Simulation summary

r²SCAN with spin–orbit coupling predicts that LuCd2 [P6/mmm] (r2SCAN structure) (remark: the lattice has imaginary phonons at 295 K in one or more functionals) has a ρ₀λ product along a (constant mean free path approximation) of 13.2 ×10⁻¹⁶ Ω m², a product of bulk resistivity and electron mean free path for current along c, with constant mean free path of 7.67 ×10⁻¹⁶ Ω m² and a ρλ (constant λ, from direction-averaged σ) of 10.6 ×10⁻¹⁶ Ω m². rev-vdW-DF2 gives the band of the bend of OH bonded to Si (the lower in wavenumber of 2 such; 3 modes per cell) at the reacting site after the step O-H* + SiPh(OMe)3 → O-SiPh(OMe)2* + MeOH on α-cristobalite SiO2(101) with a single-silanol density of 4.9 nm⁻² (lateral cell size 1.6 nm²) (remark: not checked against measurements; the product may have lower forms) an IR intensity per cell with the field normal to the surface of 160 km/mol. HSE06 gives substitutional vanadium in diamond cubic Si [Fd-3m] (charge 0, spin 1/2, about D2d symmetry, nucleus: V with 4 Si at 2.45 to 2.46 Å, part of the defect and with the most spin) (remark: the ground state is unsure; sensitive to the k-mesh) a site spin magnetisation (Voronoi-cell integration) of 1.682 electrons, a s-orbital spin population in the atom's PAW sphere of 0.020 electrons, a spin-up minus spin-down p occupation in the atom's PAW sphere of -0.021 electrons and a d-projected spin magnetization within the atom's PAW sphere of 1.574 electrons. HSE06 predicts that IrGa2 [Cmcm] (r2SCAN structure, axes a < c < b) has a ballistic-limit conductance per cross-sectional area, current crossing the (001) plane of 0.195 ×10¹⁵ S/m², a ballistic-limit conductance per cross-sectional area, current crossing the (100) plane of 0.586 ×10¹⁵ S/m², a ballistic-limit conductance per cross-sectional area, current crossing the (010) plane of 0.184 ×10¹⁵ S/m², a ballistic-limit conductance per cross-sectional area, current crossing the (110) plane of 0.564 ×10¹⁵ S/m², a ballistic-limit conductance per cross-sectional area, current crossing the (101) plane of 0.556 ×10¹⁵ S/m² and a ballistic-limit conductance per cross-sectional area, current crossing the (011) plane of 0.183 ×10¹⁵ S/m². HSE06 predicts that an O vacancy (charge +1; the missing O was bonded to 1 In, 1 Ga and 2 Zn; nearest metals Ga at 1.6 Å, Zn at 1.9 Å, Zn at 2.3 Å, In at 2.7 Å and Ga at 3.5 Å) in non-crystalline In–Ga–Zn oxide with [In]:[Ga]:[Zn] = 1:3:2 (remark: not checked against measurements; a learned potential made the glass) has an energy above the average of the two neighbouring charge states (positive values indicate a form that is never stable) of 0.50 eV. ωB97M-V/SMD//B3LYP-D4 with no outer waters gives the conversion of singlet octahedral [AlCl(OH)(H2O)4]⁺ to singlet trigonal bipyramidal [AlCl(OH)(H2O)3]⁺ in aqueous solution (water gained or lost referenced to the liquid) (remark: not checked against measurements) a standard Gibbs free energy change at 25 °C of 12.4 kJ/mol. scalar-relativistic CCSD(T) gives an isolated neutral P–Cs atom pair (head-on impact, CM-frame energies, lowest electronic state obtained) (remark: not checked against measurements) a turning-point distance for a collision energy of 1 eV of 2.237 Å, a turning-point distance for a collision energy of 3 eV of 1.997 Å, a turning-point distance for a collision energy of 10 eV of 1.714 Å, a turning-point distance for a collision energy of 30 eV of 1.447 Å, a turning-point distance for a collision energy of 100 eV of 1.134 Å and a turning-point distance for a collision energy of 300 eV of 0.836 Å. PBEsol ΔSCF on r²SCAN geometries gives the N_{S}–C_{S} pair in 2H-MoS2 (2H polytype, at the measured lattice, charge -1, atom: C with 1 N at 1.58 Å and 3 Mo at 2.02 Å, part of the defect) (remark: such values missed their lab check) a C 1s binding energy minus that of carbon substituting for sulfur in charge state -2 of 1.70 eV. ωB97M-V//r²SCAN+rVV10 predicts that the reaction GaCl2* + F* + SiCl4(g) → GaCl3* + SiFCl3(g) at a top Ga atom (originally bonded to 3 N and 3 F) on GaN(0001), with three F for every four top Ga atoms (lateral cell area of 1.40 nm²) (remark: not checked against measurements; a state may be metastable; the polar slab has an unscreened field) has a reaction energy of the ligand's uptake of -0.88 eV. r²SCAN predicts that non-polar orthorhombic (Pbcn) HfO2 with Al on 6.25% of the cation sites and compensating vacancies on 1.56% of the O sites (clamped to the polar phase's (111) plane at +2% biaxial strain, in its own lowest orientation, one quasi-random Hf30Al2O63 cell) (remark: not checked against measurements) has a shortest edge length of the pseudo-cubic unit cell of 4.987 Å, an intermediate pseudo-cubic cell parameter of 5.164 Å and a largest pseudocubic lattice parameter of 5.551 Å. r²SCAN + Boltzmann transport predicts that D513 Cu2Al3(11-20) with one adsorbed C atom per cell (A = 142 Å² per surface cell) (remark: this method missed its lab check on pure metals; a wider cell would probably scatter more) has a surface diffuseness 1 − p (0 = fully specular) of 0.673, a current-direction-averaged slope of film resistivity versus inverse thickness per surface, thick-film limit of 19.11 μΩ cm nm, a (ρ − ρ_bulk)·d per surface of a thick film, current parallel to [0001] of 22.93 μΩ cm nm, a (ρ − ρ_bulk)·d per surface of a thick film, current parallel to [1-100] of 15.28 μΩ cm nm, a cross section for diffuse scattering per defect of 52.1 Å² and a ρt (defective) − ρt (clean), scaled to an areal defect density of 1 nm⁻² of 14.80 μΩ cm nm. scalar-relativistic r²SCAN gives an isolated neutral F–Ta atom pair (lowest electronic state obtained, classical binary collision, repulsive part of the potential only, fluorine on tantalum at rest, incident energy in the lab frame) (remark: not checked against measurements) a nuclear stopping cross section per target atom at a projectile energy of 110 eV of 54.9 eV Å², a nuclear stopping cross section per target atom at a projectile energy of 331 eV of 103 eV Å², a nuclear stopping cross section per target atom at a projectile energy of 1105 eV of 183 eV Å² and a nuclear stopping cross section per target atom at a projectile energy of 3315 eV of 271 eV Å².